Ta (Im-3m), randomly placed Ag atoms on Ta sites, 6.0 per 100 lattice sites by DFT-PBEsol => ρ 16.8 g/cm^3, volumetric strain with respect to the ideal crystal with an equal number of sites (error bar of at least 0.5 percentage points) -0.4 %
tetragonal Ru<sub>2</sub>Al<sub>3</sub> (#139), random distribution of Ru on the Al sublattice, defect site fraction 6.0/100 overall, 10% on Al sites, spin-polarized with FM initial guess by DFT-PBEsol => ρ 7.51 g/cm^3, volumetric strain with respect to the ideal crystal with an equal number of sites (error bar of at least 0.5 percentage points) 0.2 %